baddeleyite-type HfO₂, Ir at the Hf position (Ir(Hf)), charge 0, spin 1/2, about C1 symmetry, nucleus: O with 1 Ir at 2.09 Å and 3 Hf at 2.17 to 2.29 Å, 2.09 Å from the atom with the most spin; HSE06; isotropic part of the ¹⁷O hyperfine tensor: -12.4 MHz; electron–nuclear dipolar coupling constant T for ¹⁷O (A∥ = A_iso + 2T): -7.15 MHz; quadrupolar coupling constant χ of oxygen-17: -4.18 MHz; asymmetry parameter η: 0.29; local spin population from Voronoi analysis: 0.040 electrons; s-projected spin magnetization within the atom's PAW sphere: 0.002 electrons
theta-Al₂O₃, vacancy–H complex (V(Al)–Hᵢ), charge +1, spin 3/2, on the Al site with 4 O at a mean 1.77 Å, about Cs symmetry, nucleus: O with 3 Al at 1.75 to 1.85 Å, 2.65 Å from the atom with the most spin, mean of 2 alike; PBEsol on HSE06 geometries; isotropic part of the ¹⁷O hyperfine tensor: -2.26 MHz; electron–nuclear dipolar coupling constant T for ¹⁷O (A∥ = A_iso + 2T): -3.14 MHz; quadrupolar coupling constant χ of oxygen-17: 3.05 MHz; local spin population from Voronoi analysis: 0.058 electrons